Computed values

Within r2SCAN meta-GGA, Ir2 Ru3 Sc6 (space group Immm, No. 71) is found to have a formation energy from the elements of -0.7 eV atom⁻¹.
Within WC, F6 In2 Sn1 (space group C2/m, No. 12) is found to have a formation energy from the elements of -2.1 eV atom⁻¹.
Within DFT (PBEsol), Ba1 Cu4 P2 (space group R-3m, No. 166) ((0001)-plane biaxial strain: -2%) is found to have an average DOS within approximately ±0.2 eV of the Fermi level of 0.309 states/eV per atom, an energy difference ΔE with respect to the unstrained lattice of 9.540 meV atom⁻¹ and a mean in-plane stress (negative in compression) of -4.668 GPa.
Within PET-OMat-S (machine-learned potential), Cu2 Rh5 (space group Immm, No. 71) is found to have an incompressibility of 213 GPa.